Calculated properties

crystal; space group; case; method; density of states within about 0.4 eV of the Fermi level [states/eV per atom]
Ba4Ga2O; P21/m; neutral Ga vacancy (7-fold site), 28-atom cell; r²SCAN+SOC; 0.745